DFT results

[Cr(C2H3O2)2(H2O)4]+ in aqueous media, octahedral, quartet, ligand bound by 2 carboxyl O; ligand, in any protonation state: acetate | ωB97M-V/SMD//B3LYP-D4 with no outer waters | orbital energy of the HOMO: -10.592 eV | LUMO energy level (E_LUMO, potentially a diffuse state): 0.203 eV | solvation free energy (continuum model): -322.8 kJ/mol | dipole moment (origin at the center of mass): 9.16 D
water-solvated [VO(HPO4)(H2O)4] complex, distorted octahedral, doublet, ligand bound by 1 phosphoryl O, protonated at phosphoryl O; ligand, in any protonation state: phosphate | ωB97M-V/SMD//B3LYP-D4 with no outer waters | orbital energy of the HOMO: -9.696 eV | LUMO energy level (E_LUMO, potentially a diffuse state): 0.291 eV | solvation free energy (continuum model): -269.3 kJ/mol | molecular dipole moment: 21.01 D
Bi(C4H5O6)(H2O)7²⁺ (aq), square antiprismatic, singlet, ligand bound by 1 carboxyl O, protonated at alcohol O ×2 and carboxyl O; ligand, in any protonation state: L-tartrate | ωB97M-V/SMD//B3LYP-D4 with no outer waters | orbital energy of the HOMO: -10.506 eV | LUMO energy level (E_LUMO, potentially a diffuse state): 0.441 eV | solvation free energy (continuum model): -945.4 kJ/mol | dipole moment (origin at the center of mass): 18.42 D
[TeO(C3H3O4)2(OH)3]⁻(aq), octahedral, singlet, ligand bound by 2 carboxyl O, protonated at carboxyl O ×2; ligand, in any protonation state: malonate | ωB97M-V/SMD//B3LYP-D4 with no outer waters | orbital energy of the HOMO: -10.571 eV | LUMO energy level (E_LUMO, potentially a diffuse state): -0.701 eV | solvation free energy (continuum model): -305.0 kJ/mol | dipole moment (origin at the center of mass): 14.71 D
water-solvated [Pd(CH2N5)(OH)(H2O)2] complex, square planar, singlet, ligand bound by 1 ring N; ligand, in any protonation state: 5-aminotetrazolate | ωB97M-V/SMD//B3LYP-D4 with no outer waters | orbital energy of the HOMO: -8.687 eV | LUMO energy level (E_LUMO, potentially a diffuse state): 0.224 eV | solvation free energy (continuum model): -147.1 kJ/mol | molecular dipole moment: 15.00 D
Ce(C6H5O3)(H2O)6²⁺ (aq), dodecahedral, doublet, ligand bound by 1 carbonyl O and 1 phenolic O; ligand, in any protonation state: maltolate | ωB97M-V/SMD//B3LYP-D4 with no outer waters | orbital energy of the HOMO: -8.316 eV | LUMO energy level (E_LUMO, potentially a diffuse state): 0.259 eV | solvation free energy (continuum model): -851.5 kJ/mol | dipole moment (origin at the center of mass): 14.07 D
[Cd(C6H4O2)(OH)(H2O)]⁻(aq), roughly tetrahedral, singlet, ligand bound by 2 phenolic O; ligand, in any protonation state: catecholate | ωB97M-V/SMD//B3LYP-D4 with no outer waters | orbital energy of the HOMO: -7.117 eV | LUMO energy level (E_LUMO, potentially a diffuse state): 0.594 eV | solvation free energy (continuum model): -259.7 kJ/mol | dipole moment (origin at the center of mass): 1.96 D
aqueous [BaF(OH)(H2O)4], roughly pentagonal pyramidal, singlet | ωB97M-V/SMD//B3LYP-D4 with no outer waters | orbital energy of the HOMO: -10.028 eV | LUMO energy level (E_LUMO, potentially a diffuse state): 0.324 eV | solvation free energy (continuum model): -181.4 kJ/mol | molecular dipole moment: 14.85 D